Calculated properties

Ru(0001) (clean surface), reaction [C2H3O2]* + Ru(C6H6)(chd) → [C2H3O2]Ru(C6H6)* + chd (Ru(C6H6)(chd) = (benzene)(1,3-cyclohexadiene)ruthenium) at a full inhibitor layer of acetic acid (bound by AcOH → C2H3O2* + ½ H2; 7.6 per nm²), 1.57 nm² of surface per supercell; optB88-vdW//r2SCAN+rVV10 (remark: not checked against measurements); reaction energy (from the separated reactants to the separated products): 2.71 eV
the reaction Al(CH3CH(CH2)CH3)I* → AlI* + CH3CH(CH2)CH3* on Al-terminated Al3Ti(110); optB88-vdW//rev-vdW-DF2 (remark: this method puts whole depositions too far uphill); reaction energy (each species adsorbed separately): 0.49 eV
Mo(NH2)Cl(ad) → Mo(NH2)(ad) + Cl(ad) on β-Mo2N(001) (Mo/N-terminated); optB88-vdW//rev-vdW-DF2 (remark: this method puts whole depositions too far uphill; the program warned about an electronic state); reaction energy (each species adsorbed separately): 0.73 eV
CH3OH* + O* -> CH3O* + OH* on Mo (110); RPBE//rev-vdW-DF2 (remark: not checked against measurements); reaction energy (each species adsorbed separately): -0.18 eV
HCOO* → CO2* + H* on Rh(111) precovered with 11.9 F/nm², slab area 1.01 × 10⁻¹⁴ cm² per cell; rev-vdW-DF2 (remark: not checked against measurements); reaction energy (each species adsorbed separately): -0.49 eV
dissociation of adsorbed CH3CH into adsorbed CH2CH and H on the Al/Sc-terminated Al3Sc(111) surface; optB88-vdW//rev-vdW-DF2 (remark: not checked against measurements); reaction energy (each species adsorbed separately): 0.53 eV
Ti(NH)I4*-to-Ti(HI)NI3* step over the N/Ti-terminated TiN(100) facet; RPBE//rev-vdW-DF2 (remark: this method puts whole depositions too far uphill); reaction energy (each species adsorbed separately): 1.16 eV
the reaction CN* → C* + N* on Si-terminated hexagonal MoSi2(10-11); optB88-vdW//rev-vdW-DF2 (remark: not checked against measurements; the surface itself rearranges); reaction energy (each species adsorbed separately): 0.02 eV
conversion of the ring species cyclo[C(CCH2)CCHCHCH]* to cyclo[C(CCH)CCHCHCH]* with release of H* onto Ni/Si-terminated NiSi(111); RPBE//rev-vdW-DF2 (remark: not checked against measurements); reaction energy (each species adsorbed separately): -0.46 eV
CCHCHCC(C)O(ads) → CCHCHC(ads) + CCO(ads) on Ir(111); rev-vdW-DF2 (remark: not checked against measurements); reaction energy (each species adsorbed separately): -0.53 eV
reaction Ru(dmbd)* → Ru* + dmbd* on Ru/Si-terminated CsCl-type RuSi(110), dmbd: 2,3-dimethylbutadiene; rev-vdW-DF2 (remark: this method puts whole depositions too far uphill); reaction energy (each species adsorbed separately): 1.11 eV
Cu(111) with 4.6 Br/nm² on the terrace, etch step *CuBr + *Br → CuBr2(g) (the Cu is an adatom, and takes Br from the terrace), periodic surface cell, 0.88 nm² in area; RPBE//r2SCAN+rVV10 (remark: not checked against measurements; the open-shell product is less sure); reaction energy (to the separated products): 1.08 eV; desorption energy of the gaseous product: 1.46 eV; desorption energy of the gaseous product (from its lowest adsorbed form found): 1.66 eV
amorphous HfO2 surface bearing 6.7 OH groups per nm², reaction O-H* + BCl3 → O-BCl2* + HCl, 1.19 nm² of surface per supercell; rev-vdW-DF2//r2SCAN+rVV10 (remark: not checked against measurements; one patch of a glass that a learned potential made); reaction energy (from the separated reactants to the separated products): -0.91 eV
bare W(110), reaction [CHO2]* + HfCp(NMe2)3 → NMe2* + [CHO2]Hf(C5H5)(NMe2)2* (HfCp(NMe2)3 = (cyclopentadienyl)tris(dimethylamido)hafnium) at a full inhibitor layer of HCOOH (bound by HCOOH → CHO2* + ½ H2; 7.4 per nm²), less one molecule per cell,, 1.48 nm² cell; rev-vdW-DF2//r2SCAN+rVV10 (remark: not checked against measurements); reaction energy (from the separated reactants to the adsorbed products): -0.21 eV
(101)-oriented α-cristobalite SiO2 with 4.9 single surface silanol groups per square nanometer, etch step (*O)3Hf(OH) + HCl(g) → (*O)3HfCl + H2O(g) (HCl replacing OH; Hf in place of the reacting Si atom), simulation box with 1.63 nm² in-plane area; r2SCAN+rVV10 (remark: not checked against measurements); reaction energy (from the separated reactants to the separated products): -0.36 eV; reaction energy (from the separated reactants to the adsorbed products, before desorption): -1.01 eV; desorption energy of the gaseous product: 0.65 eV
a-Si3N4 with 4.3 NH2/nm² and 4.3 NH/nm², reaction CHO2* + H* → H2 + CO2* at a full inhibitor layer of HCOOH (bound by HCOOH + NH2* → CHO2* + NH3; 4.3 per nm²), 1.16 nm² of surface per supercell; rev-vdW-DF2//r2SCAN+rVV10 (remark: r2SCAN+rVV10 missed its lab check on layers' densities and losses; its edge-sharing tetrahedra may be unusually reactive; one patch of a glass that a learned potential made; the gaseous product is hardly bound there; the slab has a lower form); reaction energy (to the adsorbed products): 2.96 eV
the reaction PtF6* + H* → PtF5* + HF* on Si-terminated PtSi(011) (axes b < a < c); RPBE//rev-vdW-DF2 (remark: this method puts whole depositions too far uphill); reaction energy (each species adsorbed separately): -0.13 eV